First-principles data

[WC] Zn3SeTe2 (space group Pmm2), Bi substituting for Te (site 2 of 3), 1 in 8 (remark: doubtful): net spin moment of the cell = 0.222 μB, largest spin moment on one atom = 0.035 μB